First-principles data

We ran r2SCAN on Sc6Cu5Au (Cmmm) and found that its partial DOS of Sc 3d states at E_F per eV and Sc atom is 0.76, its partial DOS of Cu 3d states at E_F per eV and Cu atom is 0.11 and its partial DOS of Au 5d states at E_F per eV and Au atom is 0.070. We ran r2SCAN on Ba3PtAu (C2/m) and found that its Re ε_r at 633 nm wavelength is -1.9 and its imaginary part of the dielectric function at 633 nm is 6.7. When SrLaCu3 (Cmcm) is calculated with r2SCAN, the colour parameter L* is 80, the CIELAB a* is 7, the b* value is 10 and the chroma (C*_ab) is 13. When CaIrIn2Ga2 (Pmma) is calculated with r2SCAN, the σ_abs/V for a small spherical nanoparticle in water at λ = 400–700 nm is 10 μm²/μm³ and the σ_abs/V for a small spherical nanoparticle in water at λ = 700–1350 nm is 3.9 μm²/μm³.